Simulation summary

Task: estimate the r²SCAN result for Cd_{Zn} in Th2Zn [#140] (25% Cd).
Answer: a-axis lattice constant 7.723 Å, unit-cell parameter c 5.558 Å, average distance from the impurity site to the 2 nearest atoms 2.779 Å and change in average atomic volume 2.655 %

Task: estimate the PBEsol result for Co3Fe5 [#229].
Answer: a-axis lattice constant 5.603 Å

Q: What does PBE give for Cl_{S} in rhombohedral Ni3S2 (under -3% of biaxial strain in the (0001) plane, 25% Cl)?
A: The a-axis lattice constant is 5.551 Å, the unit-cell parameter c is 7.491 Å, the average distance from the impurity site to the 6 nearest atoms is 2.341 Å and the change in average atomic volume is 2.437 %.

Task: estimate the r²SCAN result for GeI3Tl [#63].
Answer: a-axis lattice constant 4.401 Å, length of lattice vector b 14.82 Å and unit-cell parameter c 11.42 Å

Q: What does PBEsol give for Re substituting for Mo in HfMo2 [Fd-3m] (1 in 16)?
A: The a-axis lattice constant is 7.485 Å, the average distance from the impurity site to the 6 nearest atoms is 2.647 Å and the change in average atomic volume is -0.152 %.

Task: estimate the LDA result for ordered ZnSe0.5Te0.5 [#156].
Answer: a-axis lattice constant 4.090 Å, unit-cell parameter c 6.729 Å, mass density 5.745 g/cm³, mean NN distance 2.465 Å and closest atom–atom distance 2.417 Å

Q: What does r²SCAN give for Ge6Si [#12]?
A: The a-axis lattice constant is 6.903 Å, the length of lattice vector b is 3.985 Å and the unit-cell parameter c is 22.89 Å.

Task: estimate the PBE result for tetragonal perovskite O3PbTi (under +0.5% of biaxial strain in the (001) plane).
Answer: a-axis lattice constant 3.861 Å and unit-cell parameter c 4.723 Å
Experimentally, unstrained O3PbTi (tetragonal perovskite (E2_1), P4mm) has a = 3.9, c = 4.14 Å.

Q: What does PBEsol give for AlCInO [#156]?
A: The a-axis lattice constant is 3.419 Å, the unit-cell parameter c is 5.403 Å, the mass density is 5.156 g/cm³, the mean NN distance is 1.993 Å and the closest atom–atom distance is 1.915 Å.

Q: What does PBE+D3(BJ) give for Bi_{Te} in trigonal Te [#152] (1 in 27) (remark: doubtful: the k-mesh, or the interpolation on it, may be too coarse)?
A: The a-axis lattice constant is 4.407 Å, the unit-cell parameter c is 5.783 Å and the change in average atomic volume is -0.313 %.

Task: estimate the PBEsol result for Cu_{Cd} (next to 1 S and 3 Se) in ordered CdS0.5Se0.5 [#156] (1 in 18).
Answer: a-axis lattice constant 4.180 Å, unit-cell parameter c 6.877 Å, average distance from the impurity site to the 4 nearest atoms 2.366 Å and change in average atomic volume -1.992 %

Task: estimate the r²SCAN result for ordered Sn0.2Si0.8C [#160].
Answer: a-axis lattice constant 3.175 Å and unit-cell parameter c 39.23 Å